With r2SCAN+rVV10, we obtain for YBiO2Br2 [Pmma] a mean atomic volume of 20.5 Å3/atom. With r2SCAN meta-GGA, we obtain for K2Zr(PO4)2 [P-3] a crystal density of 2.85 g/cm3, a decomposition energy (negative if stable) of -22 meV/atom and a cohesive energy of 5.66 eV per atom.